Simulation summary

At the DFT (r2SCAN) level, Cu_i in lithium zinc titanium sulfide (Li2Zn5TiS8) (P-4, No. 81) (remark: with one Li atom pushed out of its site) shows a ΔV_rel(Cu_i) of 1.6 Å³. According to r2SCAN+rVV10, Cu_i in TiInSc7Mg2Te14Se2 (R3m, No. 160) (remark: in a cell of 27 atoms) has a ΔV_rel(Cu_i) of 1.3 Å³. According to DFT (r2SCAN), interstitial Cu in Gd2Si2O7 (P-1) has a ΔV_rel(Cu_i) of 16.4 Å³ and a Δμ_tot of the cell upon incorporation of a single Cu atom of 0.04 μ_B. According to DFT (r2SCAN), Cu_i in MoTeO6 (P21/c, No. 14) has a ΔV_rel(Cu_i) of 17.1 Å³ and a Δμ_tot of the cell upon incorporation of a single Cu atom of 0.00 μ_B. At the r2SCAN+rVV10 level, Cu_i in Sc2Te2Se (Fddd, No. 70) (remark: in a cell of 20 atoms) shows a ΔV_rel(Cu_i) of -0.7 Å³. At the DFT (r2SCAN) level, Cu_i in cadmium tin selenide (Cd14SnSe16) (Cm, No. 8) shows a ΔV_rel(Cu_i) of 16.0 Å³ and a Δμ_tot of the cell upon incorporation of a single Cu atom of 0.00 μ_B. At the r2SCAN+rVV10 level, Cu_i in mercury zinc telluride (HgZn2Te3) (Cc, No. 9) shows a ΔV_rel(Cu_i) of 18.8 Å³ and a Δμ_tot of the cell upon incorporation of a single Cu atom of 0.00 μ_B. At the DFT (r2SCAN) level, Cu_i in Hg2GeTe3Se (P-4, No. 81) (remark: in a cell of 28 atoms) shows a ΔV_rel(Cu_i) of 18.6 Å³.